Simulation summary

## α-cristobalite SiO2(101) with 4.9 single silanols per nm², reaction O-Ni(C5H5)* + H2 → O-NiH* + CpH (co-reactant's ligand exchange; following O-H* + NiCp2 → O-Ni(C5H5)* + CpH; the grafted Ni is bonded to one O of the surface), 1.63 nm² cell
HSE06-D3(BJ)//r2SCAN+rVV10 results
remark: not checked against measurements
ΔE_ads before reaction (negative if bound): -0.10 eV
net reaction energy including product desorption, from separated reactants to separated products: 1.44 eV
energy of reaction from isolated reactants to isolated products, at the best site identified: 1.35 eV
energy of the adsorbed products relative to the separated reactants, before desorption: 0.40 eV
desorption energy of the gaseous product: 1.05 eV